Calculated properties

1. orthorhombic LaTe₂O₅Cl in Amm2, no. 38: r2SCAN+rVV10 lowest zone-center optical phonon frequency -24 cm^-1, maximum phonon frequency ω_max at Γ (with NAC) 759 cm^-1
2. monoclinic calcium thiocyanate in C2/m, no. 12: r2SCAN+rVV10 lowest zone-center optical phonon frequency 77 cm^-1, maximum phonon frequency ω_max at Γ (with NAC) 2145 cm^-1
3. orthorhombic Hg(SCN)Cl in Pnma, no. 62: r2SCAN+rVV10 lowest zone-center optical phonon frequency 23 cm^-1, maximum phonon frequency ω_max at Γ (with NAC) 2149 cm^-1
4. rhombohedral K₄BeP₂ in R3̄m, no. 166: r2SCAN+rVV10 lowest zone-center optical phonon frequency 55 cm^-1, maximum phonon frequency ω_max at Γ (with NAC) 901 cm^-1
5. LiRaLaCl6 in P3: r2SCAN+rVV10 lowest zone-center optical phonon frequency 67 cm^-1, maximum phonon frequency ω_max at Γ (with NAC) 278 cm^-1, mean infrared-active phonon frequency 114 cm^-1
6. triclinic Hf₂Te₄O₁₁Cl₂ in P1̄, no. 2: r2SCAN+rVV10 lowest zone-center optical phonon frequency 47 cm^-1, maximum phonon frequency ω_max at Γ (with NAC) 948 cm^-1, lowest principal value of static ε_r 10.30
7. monoclinic PtHf₂N₂I₄ in C2/m, no. 12: r2SCAN+D4 lowest zone-center optical phonon frequency 15 cm^-1, maximum phonon frequency ω_max at Γ (with NAC) 658 cm^-1
8. Ba5Zr5Ge2S19 in C2/m: r2SCAN+rVV10 lowest zone-center optical phonon frequency 9 cm^-1, maximum phonon frequency ω_max at Γ (with NAC) 446 cm^-1, mean infrared-active phonon frequency 23 cm^-1
9. ZrNF in R-3m: r2SCAN+D4 lowest zone-center optical phonon frequency 158 cm^-1, maximum phonon frequency ω_max at Γ (with NAC) 787 cm^-1, lowest principal value of static ε_r 5.75
10. LiPbCl3 in R3c: r2SCAN+rVV10 lowest zone-center optical phonon frequency 53 cm^-1, maximum phonon frequency ω_max at Γ (with NAC) 323 cm^-1, mean infrared-active phonon frequency 81 cm^-1
11. Cs2NaAl3F12 in R-3m: r2SCAN+rVV10 lowest zone-center optical phonon frequency 45 cm^-1, maximum phonon frequency ω_max at Γ (with NAC) 780 cm^-1
12. massicot (plumbous oxide): r2SCAN+rVV10 lowest zone-center optical phonon frequency 57 cm^-1, maximum phonon frequency ω_max at Γ (with NAC) 534 cm^-1
13. cubic Ac₂ScAlO₆ in Fm3̄m, no. 225: r2SCAN+rVV10 lowest zone-center optical phonon frequency -116 cm^-1, maximum phonon frequency ω_max at Γ (with NAC) 769 cm^-1
14. trigonal Zn₃Ge₂Te₅ in P3m1, no. 156: r2SCAN+rVV10 lowest zone-center optical phonon frequency 25 cm^-1, maximum phonon frequency ω_max at Γ (with NAC) 203 cm^-1, mean infrared-active phonon frequency 37 cm^-1
15. orthorhombic Cs₂NaBAs₂ in Immm, no. 71: r2SCAN+rVV10 lowest zone-center optical phonon frequency 36 cm^-1, maximum phonon frequency ω_max at Γ (with NAC) 1009 cm^-1
16. rhombohedral lithium hexafluoroarsenate(V) in R3̄, no. 148: r2SCAN+rVV10 lowest zone-center optical phonon frequency 125 cm^-1, maximum phonon frequency ω_max at Γ (with NAC) 759 cm^-1